Computed values

1. amorphous SiO2 surface with an OH density of 4.1 nm⁻², reaction O-H* + HfCp(NMe2)3 → O-Hf(C5H5)(NMe2)2* + HNMe2 (HfCp(NMe2)3 = (cyclopentadienyl)tris(dimethylamido)hafnium) at a full inhibitor layer of bis(dimethylamino)dimethylsilane (bound by SiMe2(NMe2)2 + H* → SiC4H12N* + C2H7N; 2.1 per nm²), 1.45 nm² surface unit cell: rev-vdW-DF2//r2SCAN+rVV10 (remark: not checked against measurements; an unconfirmed saddle; one patch of a glass that a learned potential made; the slab has a lower form) transition-state energy (relative to the separated reactants) -0.04 eV, activation barrier (from the adsorbed state) 0.69 eV, shift of the transition-state energy by the inhibitor (inhibited less uninhibited surface, each at its best site) 1.43 eV